Simulation summary

1. pyrochlore Bi2Ir2O7, +1.6% axial strain in the [111] direction: PET-MAD-S 1.6 (machine-learned potential) strain energy per atom 2.486 meV atom⁻¹, uniaxial stress (tension positive) 3.832 GPa
2. O4PtSn [Cmmm], +1.5% isotropic strain within the (100) plane: DFT-PBEsol strain energy per atom 8.498 meV atom⁻¹, mean in-plane stress σ_∥ (positive = tensile) 7.651 GPa
3. ilmenite-type CaO3Sn, -1.5% isotropic strain within the (0001) plane: CHGNet 0.3.0 (machine-learned potential) strain energy per atom 3.795 meV atom⁻¹, mean in-plane stress σ_∥ (positive = tensile) -3.083 GPa
4. Ag2AlZn5 [Pbam], +3% isotropic strain within the (010) plane: SevenNet-l3i5 (machine-learned potential) strain energy per atom 4.416 meV atom⁻¹, mean in-plane stress σ_∥ (positive = tensile) 1.702 GPa
5. Al2Mg2Se5 [P-3m1], under +3% shear between [1-100] and [0001]: PET-OMat-S+D3(BJ) (machine-learned potential) strain energy per atom 0.540 meV atom⁻¹, tangential stress 0.172 GPa
6. Pt5Rh2 [C2/m], +2% axial strain in the [100] direction: PET-OMAD-S (machine-learned potential) strain energy per atom 3.729 meV atom⁻¹, uniaxial stress (tension positive) 3.994 GPa
7. GeMnZr [I4/mmm], +1.5% axial strain in the [001] direction: SCAN (remark: doubtful) strain energy per atom 2.473 meV atom⁻¹, uniaxial stress (tension positive) 3.049 GPa
8. orthorhombic Bi2Se3, +1.5% isotropic strain within the (001) plane: GFN1-xTB (tight binding) (remark: doubtful: it relaxed to a cell whose proportions differ from the given one's by over 8%) strain energy per atom 3.146 meV atom⁻¹, mean in-plane stress σ_∥ (positive = tensile) 1.294 GPa
9. Fe3Pd4RuSc8 [I4/mmm], +1% axial strain in the [001] direction: PET-OMat-S (machine-learned potential) strain energy per atom 0.508 meV atom⁻¹, uniaxial stress (tension positive) 0.956 GPa
10. MgHg5S2Te4 [P3m1], +2.4% biaxial strain in the (0001) plane: PBEsol+D3 strain energy per atom 9.085 meV atom⁻¹, mean in-plane stress σ_∥ (positive = tensile) 2.086 GPa
11. kyanite (Al2O5Si), uniaxial ε_[010] = +3%, ε_⊥ = 0: DFT (r2SCAN) (remark: doubtful: two programs disagree under PBEsol) strain energy per atom 9.005 meV atom⁻¹
12. Sb2Se2Te [R3m], under +1.5% shear between [11-20] and [1-100]: r2SCAN+D4 strain energy per atom 0.636 meV atom⁻¹, tangential stress 0.466 GPa
13. Hg3PbSSe3 [P3m1], -4.5% isotropic strain within the (0001) plane: DFT-PBEsol strain energy per atom 27.84 meV atom⁻¹, mean in-plane stress σ_∥ (positive = tensile) -3.352 GPa
14. Mg7S2Se2Te3 [R3m], biaxially strained by -2.25% in the (11-20) plane, cell otherwise fixed: DFT (r2SCAN) strain energy per atom 9.913 meV atom⁻¹, mean in-plane stress σ_∥ (positive = tensile) -2.581 GPa
15. As2S3 [P-1], +1% isotropic strain within the (001) plane: MACE-MPA-0+D3(BJ) (machine-learned potential) strain energy per atom 0.724 meV atom⁻¹, mean in-plane stress σ_∥ (positive = tensile) 0.488 GPa
16. NbNiSi3 [Cmmm], uniaxial ε_[001] = +1.6%, ε_⊥ = 0: SevenNet-l3i5 (machine-learned potential) strain energy per atom 2.231 meV atom⁻¹, uniaxial stress (tension positive) 3.096 GPa
17. FeZn6 [Fm-3m], +1% biaxial strain in the (111) plane: MACE-MPA-0 (machine-learned potential) strain energy per atom 1.647 meV atom⁻¹, mean in-plane stress σ_∥ (positive = tensile) 1.719 GPa
18. CdF6MgRb2 [Fm-3m], -2% isotropic strain within the (001) plane: DFT-PBEsol strain energy per atom 5.614 meV atom⁻¹, mean in-plane stress σ_∥ (positive = tensile) -3.058 GPa
19. O4Ru [C2/c], +2% isotropic strain within the (001) plane: r2SCAN+D3(BJ) strain energy per atom 0.734 meV atom⁻¹, mean in-plane stress σ_∥ (positive = tensile) 0.617 GPa
20. Li7Pt [Fm-3m], +3% isotropic strain within the (001) plane: MS-B86bl strain energy per atom 1.749 meV atom⁻¹, mean in-plane stress σ_∥ (positive = tensile) 0.329 GPa
21. anatase O2Ti [I4_1/amd], biaxially strained by -3% in the (001) plane, cell otherwise fixed: WC strain energy per atom 37.55 meV atom⁻¹, mean in-plane stress σ_∥ (positive = tensile) -18.26 GPa
22. WPd3Cu2 [P4/mmm], -2% biaxial strain in the (001) plane: DFT (r2SCAN) (remark: doubtful) strain energy per atom 7.396 meV atom⁻¹
23. MgO3V [Cmcm], +1.6% isotropic strain within the (100) plane: MACE-MPA-0 (machine-learned potential) strain energy per atom 5.295 meV atom⁻¹, mean in-plane stress σ_∥ (positive = tensile) 3.560 GPa
24. GePt2Se2Sn [P2_1], -1.5% isotropic strain within the (001) plane: DFT (r2SCAN) strain energy per atom 7.967 meV atom⁻¹, mean in-plane stress σ_∥ (positive = tensile) -4.313 GPa